First-principles data

When a (10-12) grain boundary in Ru with interstitial S at site 1 is calculated with r2SCAN (CP2K, on a learned potential's structure, mesh ang: 28, transmission mesh ang: 130), the area-specific resistance is 0.949 fΩ m².